Calculated properties

DFT (r2SCAN) gives O_i at the asymmetric Σ17 61.9° (1 -5 5)/(-7 -1 1) GB in fluorite CoSi2 (rank 11 among 77 sites, lowest MLIP energy first, solute density 0.99 nm⁻²) (remark: may depend on the cell's size) a d_min(O-Si) of 1.64 Å and an oxygen solute atomic volume from Voronoi tessellation of 12.5 Å^3.

DFT (r2SCAN) gives interstitial O diffusion in TiSi (Pnma, No. 62) (highest-energy TS for 3D migration, O coordination: 1 Si + 2 Ti) a shortest O-Si interatomic distance of 1.63 Å, a shortest O-Ti interatomic distance of 1.91 Å, a distance from O to the nearest ideal Si lattice site of 1.20 Å and an O jump distance of 1.96 Å.